PBE+D3(BJ) predicts that V₂Mo₂O₁₁ (space group R3̄m, #166) (under uniaxial strain of -0.5% in the [0001] direction) (remark: doubtful) has a m_h* (harmonic average over directions) of 2.100 m₀.
PBEsol gives Na₂SnPbI₆ (space group P4/mmm, #123) (1.5 GPa) a lowest zone-centre optic mode frequency (negative when imaginary) of -84.55 cm-1.
PW91 gives V₂O₅ (space group Pbam, #55) (10 GPa) (remark: doubtful) an electron effective mass of 0.84 m₀.
r2SCAN+rVV10 predicts that Sn₄S₄Se₃Te (space group Pm, #6) has a density of 5.223 g/cm³, a nearest-neighbor distance averaged over all atoms of 2.636 angstrom, an a-axis lattice constant of 6.528 angstrom, a length of lattice vector b of 3.791 angstrom, a unit cell dimension c of 12.58 angstrom and a lattice angle β of the conventional cell of 98.95 deg.